First-principles data

vacuum-separated Hf₀.₅Zr₀.₅O₂ (101) slab containing 8 cation planes and constructed from the non-centrosymmetric orthorhombic structure (space group Pca2_1), polar axis along [001], Hf and Zr ordered in alternate layers, 1×2 supercell, F⁻ adsorbates (positive face) paired with substitutional F_O (negative face), 1 of each per 74 Å²
functional: r2SCAN+rVV10
remark: not checked against measurements; includes the effect of the field from its faces' net charge
excess stress per face along the cell's 5.04 Å edge (positive if tensile): -2.48 N/m
excess stress per face perpendicular to the cell's 5.04 Å edge (positive if tensile): 2.45 N/m
magnitude of the shear excess stress per face along the cell's 5.04 Å edge: 0.02 N/m

substrate-free HfO₂ film 8 cation layers thick, cut parallel to the (110) plane of the cubic Fm-3m crystal, adsorbate density 3 H₂O/36 Å² on each face
functional: r2SCAN+rVV10
remark: not checked against measurements; the film left that phase as it relaxed, and what it became depends on the search
excess stress per face along the cell's 5.04 Å edge (positive if tensile): -1.93 N/m
excess stress per face perpendicular to the cell's 5.04 Å edge (positive if tensile): -5.33 N/m
magnitude of the shear excess stress per face along the cell's 5.04 Å edge: 0.10 N/m